Calculated properties

low-density non-crystalline InGaZnO4 (mass density 5.53 g/cm³), H atom (neighbours Ga at 1.54 Å (which has 3 O); nearest O at 2.50 and 2.73 Å) at interstitial H (charge -1; as H on metal; nearest metals Ga at 1.5 Å, Ga at 2.5 Å, Ga at 2.6 Å, Zn at 3.2 Å and Ga at 3.4 Å) by LAK on r²SCAN geometries (remark: such values missed their lab check, which had only other elements; a learned potential made the glass; usually not the lowest form at this charge; includes a lasting rearrangement of the glass) → ²H quadrupole coupling constant C_Q 0.090 MHz, ηQ 0.07
a-InGaZnO (In:Ga:Zn = 3:1:2), H atom (of a hydroxyl; nearest O at 0.988 and 1.84 Å; its O has Ga at 1.91 Å (which has 4 O), Zn at 1.92 Å (4 O)) at interstitial H (charge +1; as a hydroxyl; nearest metals Zn at 2.2 Å, Ga at 2.5 Å, Ga at 2.8 Å, Zn at 2.8 Å and In at 3.0 Å) by HSE06 on r²SCAN geometries (remark: such values missed their lab check, which had only other elements; a learned potential made the glass) → ²H quadrupole coupling constant C_Q 0.231 MHz, ηQ 0.04
amorphous indium gallium oxide with an atomic In:Ga ratio of 3:1, H atom (neighbours Ga at 1.57 Å (which has 3 O); nearest O at 2.71 and 2.86 Å) at an O vacancy holding one H (charge +1; as H on metal; the missing O was bonded to 2 In and 1 Ga; nearest metals Ga at 1.8 Å, In at 2.6 Å, In at 2.6 Å, Ga at 2.9 Å and In at 3.6 Å) by LAK on r²SCAN geometries (remark: such values missed their lab check, which had only other elements; a learned potential made the glass) → ²H quadrupole coupling constant C_Q 0.075 MHz, ηQ 0.14
amorphous Ga-Zn oxide (Ga:Zn = 5:1), H atom (of a hydroxyl; nearest O at 0.972 and 2.19 Å; its O has Ga at 1.86 Å (which has 4 O), Zn at 2.15 Å (4 O)) at interstitial H (charge -1; as a hydroxyl; nearest metals Ga at 2.3 Å, Zn at 2.8 Å, Ga at 3.0 Å, Ga at 3.1 Å and Ga at 3.1 Å) by r2SCAN (remark: such values missed their lab check, which had only other elements; a learned potential made the glass; metals trap two of the electrons, and in HSE06 such forms are almost never as stable as charge +1) → ²H quadrupole coupling constant C_Q 0.279 MHz, ηQ 0.06
a-InGaZnO (In:Ga:Zn = 1:2:1), H atom (of a hydroxyl; nearest O at 0.967 and 2.48 Å; its O has Zn at 1.91 Å (which has 5 O), Ga at 2.02 Å (5 O)) at interstitial H (charge -1; as a hydroxyl; nearest metals Zn at 2.3 Å, Ga at 2.4 Å, Zn at 2.9 Å, In at 2.9 Å and Ga at 3.0 Å) by HSE06 on r²SCAN geometries (remark: such values missed their lab check, which had only other elements; a learned potential made the glass; metals trap two of the electrons, and in HSE06 such forms are almost never as stable as charge +1; includes a lasting rearrangement of the glass) → ²H quadrupole coupling constant C_Q 0.304 MHz, ηQ 0.06
a-InGaZnO (In:Ga:Zn = 1:3:2), H atom (neighbours Zn at 1.78 Å (which has 4 O), In at 1.91 Å (5 O); nearest O at 2.45 and 2.58 Å) at interstitial H (charge -1; as H on metal; nearest metals Zn at 1.8 Å, In at 1.9 Å, Ga at 2.7 Å, In at 3.2 Å and Ga at 3.2 Å) by LAK on r²SCAN geometries (remark: such values missed their lab check, which had only other elements; a learned potential made the glass; usually not the lowest form at this charge) → ²H quadrupole coupling constant C_Q 0.037 MHz, ηQ 0.66
amorphous In-Ga-Zn oxide (In:Ga:Zn = 2:1:1), H atom (neighbours Ga at 1.59 Å (which has 3 O), In at 2.10 Å (3 O); nearest O at 2.60 and 2.65 Å) at an O vacancy holding one H (charge -1; as H on metal; the missing O was bonded to 2 In and 1 Ga; nearest metals In at 1.9 Å, Ga at 2.1 Å, In at 2.3 Å, Zn at 2.7 Å and Zn at 3.2 Å) by HSE06 on r²SCAN geometries (remark: such values missed their lab check, which had only other elements; a learned potential made the glass; it may ionize in a larger cell; metals trap two of the electrons, and in HSE06 such forms are almost never as stable as charge +1) → ²H quadrupole coupling constant C_Q 0.083 MHz, ηQ 0.11
amorphous In-Zn oxide (In:Zn = 1:3), H atom (of a hydroxyl; nearest O at 0.976 and 2.73 Å; its O has Zn at 1.96 Å (which has 4 O), In at 2.08 Å (5 O)) at interstitial H (charge -1; as a hydroxyl; nearest metals Zn at 2.4 Å, Zn at 2.4 Å, In at 2.5 Å, In at 2.6 Å and Zn at 3.4 Å) by r2SCAN (remark: such values missed their lab check, which had only other elements; a learned potential made the glass; it may ionize in a larger cell; metals trap two of the electrons, and in HSE06 such forms are almost never as stable as charge +1) → ²H quadrupole coupling constant C_Q 0.268 MHz, ηQ 0.08